Calculated properties

Task: estimate the DFT (r2SCAN) result for an O atom (bonded to 2 In and 1 Ga; 3.69 Å from the defect) at an O vacancy holding one H (charge -1; as H on metal; the missing O was bonded to 2 Ga and 1 Zn; nearest metals Ga at 1.4 Å, Ga at 1.4 Å, Zn at 1.9 Å, Ga at 3.8 Å and In at 3.8 Å) in amorphous InGaZnO4 of low density (5.24 g/cm³) (remark: such values missed their lab check; a learned potential made the glass; metals trap two of the electrons, and in HSE06 such forms are almost never as stable as charge +1).
Answer: ¹⁷O quadrupolar coupling constant C_Q 5.25 MHz and EFG asymmetry parameter η 0.20

Q: What does r²SCAN with HSE06 band edges give for Cr incorporated on the Zr sublattice in polar orthorhombic ZrO2 (remark: such peaks were too low in GaN; this method missed its lab check on levels)?
A: The emission peak energy for radiative electron capture in charge state 0 is 2.24 eV.

Task: estimate the RPBE on rescaled rev-vdW-DF2 geometries result for the Si-terminated (112) slab of tetragonal MoSi2 with Ni substituted at one Si site 4.4 Å below the surface (remark: the same calculation in rev-vdW-DF2 missed its lab check on pure metals).
Answer: ΔE_subst with ferromagnetic Ni(s) as source and Si(s) as sink 1.71 eV

Q: What does r²SCAN+rVV10 give for a substrate-free HfO2 film with a thickness of 8 cation layers, cut parallel to the (001) plane of the polar Pca21 crystal (c-axis polarization, 26 Å² cell, 2 H2O added to each surface, 1 H⁺ relocated from the positively poled to the negatively poled surface) (remark: not checked against measurements)?
A: The mean nearest-neighbor cation–anion distance in cation layer 1 from the polarization's positive face is 2.128 Å, the mean nearest-neighbor cation–anion distance in cation layer 2 from the polarization's positive face is 2.132 Å, the mean nearest-neighbor cation–anion distance in cation layer 3 from the polarization's positive face is 2.131 Å, the mean nearest-neighbor cation–anion distance in cation layer 4 from the polarization's positive face is 2.131 Å, the mean nearest-neighbor cation–anion distance in cation layer 5 from the polarization's positive face is 2.131 Å and the mean nearest-neighbor cation–anion distance in cation layer 6 from the polarization's positive face is 2.130 Å.